amorphous GeS2 network, reaction Ge-S + NH3 → Ge-NH2 + H-S of one molecule with one Ge-S bond, in the pre-reactive complex for attack at Ge in 4-fold S coordination, at a typical 2.21 Å bond to a leaving S that links 2 Ge at an angle of 99° by r2SCAN+rVV10 (remark: a learned potential made the glass) -> distance from the attacked Ge to the leaving S 2.24 Å, distance from the attacked Ge to the molecule's N 2.28 Å, distance from the molecule's N to the transferred H 1.03 Å, distance from the leaving S to the transferred H 2.96 Å